Calculated properties

Experiment gives unstrained TiO2 (anatase, I41/amd) a refractive index of 2.54 (at 589 nm, mean of principal indices). Experiment gives unstrained TiO2 (rutile, P42/mnm) an electronic permittivity of 7 and a size of the birefringence of 0.29 (at 589 nm). When TiO₂ (titania) [P3₁21] (same cell size and shape as SnO₂) is calculated with PBEsol, the lowest Γ-point phonon frequency excluding acoustic modes (imaginary reported as negative) is 96.00 cm⁻¹, the mean high-frequency relative permittivity is 3.982, the isotropically averaged refractive index n(λ → ∞) is 1.996 and the birefringence (n_e − n_o) is 0.141.
When MgCdGa4O8 [F-43m] is calculated with PBEsol, the lowest Γ-point phonon frequency excluding acoustic modes (imaginary reported as negative) is 129.5 cm⁻¹.
When Na₂Bi₂S₃Se [Imm2] is calculated with PET-OMat-S (machine-learned potential), the lowest Γ-point phonon frequency excluding acoustic modes (imaginary reported as negative) is -112.6 cm⁻¹.
We ran LDA on ordered In₀.₅Ga₀.₅Sb [P3m1] and found that its lowest Γ-point phonon frequency excluding acoustic modes (imaginary reported as negative) is 31.64 cm⁻¹.
When ScGaAl₄N₆ [Cm] is calculated with PET-MAD-S 1.6 (machine-learned potential), the lowest Γ-point phonon frequency excluding acoustic modes (imaginary reported as negative) is 135.8 cm⁻¹.
When MoP [P-6m2] is calculated with PBEsol, the lowest Γ-point phonon frequency excluding acoustic modes (imaginary reported as negative) is 411.2 cm⁻¹.
We ran SevenNet-0 (machine-learned potential) on KCuWCl₆ [F4̄3m] and found that its lowest Γ-point phonon frequency excluding acoustic modes (imaginary reported as negative) is -85.65 cm⁻¹.
We ran PBEsol on SrHfO₃ (strontium hafnium oxide) [Cmcm] and found that its lowest Γ-point phonon frequency excluding acoustic modes (imaginary reported as negative) is -76.40 cm⁻¹, its mean high-frequency relative permittivity is 4.440 and its isotropically averaged refractive index n(λ → ∞) is 2.107.
When L10 TiGa ((001)-plane biaxial strain: +2.4%) is calculated with PET-MAD-S 1.6 (machine-learned potential), the lowest Γ-point phonon frequency excluding acoustic modes (imaginary reported as negative) is 196.6 cm⁻¹.
When BeZnO2 [P3m1] is calculated with PBE, the lowest Γ-point phonon frequency excluding acoustic modes (imaginary reported as negative) is 178.9 cm⁻¹ and the mean high-frequency relative permittivity is 3.851.
When MgBe₂N₂ [P3̄m1] is calculated with PET-OMat-S (machine-learned potential), the lowest Γ-point phonon frequency excluding acoustic modes (imaginary reported as negative) is 312.0 cm⁻¹.
We ran r2SCAN on dhcp aluminium [P6₃/mmc] and found that its lowest Γ-point phonon frequency excluding acoustic modes (imaginary reported as negative) is 96.55 cm⁻¹.
In the lab, unstrained HgGa2S4 (I-4) shows a refractive index of 2.5264 (single crystal, at 650 nm, along c). When defect chalcopyrite mercury gallium sulfide ((001)-plane biaxial strain: +1.5%) is calculated with PBEsol, the lowest Γ-point phonon frequency excluding acoustic modes (imaginary reported as negative) is 56.60 cm⁻¹, the mean high-frequency relative permittivity is 6.890 and the isotropically averaged refractive index n(λ → ∞) is 2.625.
When PbMgSSe [R3m] is calculated with PET-OMAD-S (machine-learned potential), the lowest Γ-point phonon frequency excluding acoustic modes (imaginary reported as negative) is 27.43 cm⁻¹.
When wurtzite indium(III) nitride [P6₃mc] ((112̄0)-plane biaxial strain: -1.5%) is calculated with GFN1-xTB (tight binding), the lowest Γ-point phonon frequency excluding acoustic modes (imaginary reported as negative) is 66.35 cm⁻¹.
When ZnSnO₃ (zinc tin trioxide) [P2/c] ((001)-plane biaxial strain: -3%) is calculated with PBE, the lowest Γ-point phonon frequency excluding acoustic modes (imaginary reported as negative) is 51.84 cm⁻¹.
When Sr₂NF (strontium nitride fluoride) [R3̄m] is calculated with PET-MAD-S 1.6 (machine-learned potential), the lowest Γ-point phonon frequency excluding acoustic modes (imaginary reported as negative) is 109.0 cm⁻¹.
When Mg₄AsBr₅ [P6̄2m] is calculated with SevenNet-l3i5 (machine-learned potential), the lowest Γ-point phonon frequency excluding acoustic modes (imaginary reported as negative) is 36.75 cm⁻¹.
We ran PET-OMat-S (machine-learned potential) on a sheet of Al2SeS and found that its lowest Γ-point phonon frequency excluding acoustic modes (imaginary reported as negative) is 51.20 cm⁻¹.
When YSc4In2N7 [Cm] is calculated with MACE-MPA-0+D3(BJ) (machine-learned potential), the lowest Γ-point phonon frequency excluding acoustic modes (imaginary reported as negative) is 102.6 cm⁻¹.
We ran PET-OMAD-S (machine-learned potential) on Sn₄PbGeS₆ [C2/m] and found that its lowest Γ-point phonon frequency excluding acoustic modes (imaginary reported as negative) is -57.60 cm⁻¹.
When SnGe2Se3 [I4/mmm] is calculated with PBEsol, the lowest Γ-point phonon frequency excluding acoustic modes (imaginary reported as negative) is -76.45 cm⁻¹.
We ran r2SCAN on IrSi₂ [Fm3̄m] (uniaxially strained by +2.4% along [001], zero transverse strain) and found that its lowest Γ-point phonon frequency excluding acoustic modes (imaginary reported as negative) is 254.5 cm⁻¹.
We ran GFN1-xTB (tight binding) on In₅BN₆ [P31m] and found that its lowest Γ-point phonon frequency excluding acoustic modes (imaginary reported as negative) is 80.86 cm⁻¹.
When ordered MoS₁.₅Se₀.₅ [P3m1] (+1.5% [11̄00] uniaxial strain) is calculated with PBE+D3(BJ), the lowest Γ-point phonon frequency excluding acoustic modes (imaginary reported as negative) is 33.33 cm⁻¹.
We ran PBE on PbVCSn [Pmm2] and found that its lowest Γ-point phonon frequency excluding acoustic modes (imaginary reported as negative) is -32.44 cm⁻¹.
When ordered Cd₀.₅Zn₀.₅O [Pmc2₁] ((010)-plane biaxial strain: +0.75%) is calculated with PET-OMat-S (machine-learned potential), the lowest Γ-point phonon frequency excluding acoustic modes (imaginary reported as negative) is 57.01 cm⁻¹.
When ZrN (zirconium mononitride) [P6₃/mmc] ((0001)-plane biaxial strain: -3%) is calculated with PET-OMat-S (machine-learned potential), the lowest Γ-point phonon frequency excluding acoustic modes (imaginary reported as negative) is 173.5 cm⁻¹.
Experimentally, unstrained ThO2 (Fm-3m) has an electronic permittivity of 4.3 (square of refractive index above lattice frequencies). Experimentally, unstrained ThO2 (thorianite, fluorite type, Fm-3m) has a refractive index of 2.2 (at 589 nm, natural mineral, index varies). We ran PBEsol+D3(BJ)-ATM on ThO2 [Fm-3m] (-1% biaxial strain in the (001) plane) and found that its lowest Γ-point phonon frequency excluding acoustic modes (imaginary reported as negative) is 301.9 cm⁻¹, its mean high-frequency relative permittivity is 4.928, its isotropically averaged refractive index n(λ → ∞) is 2.220 and its birefringence (n_e − n_o) is 0.019.
We ran PBE on ordered Cd₀.₅Zn₀.₅S [P4̄m2] (ε_biax = +1% in the (110) plane, all other strains zero) and found that its lowest Γ-point phonon frequency excluding acoustic modes (imaginary reported as negative) is 69.52 cm⁻¹.
We ran PBE on ilmenite cadmium titanium oxide and found that its lowest Γ-point phonon frequency excluding acoustic modes (imaginary reported as negative) is 104.8 cm⁻¹.
When PdSeS [P21/c] (-0.5% uniaxial strain along [001]) is calculated with r2SCAN+rVV10, the lowest Γ-point phonon frequency excluding acoustic modes (imaginary reported as negative) is 25.23 cm⁻¹.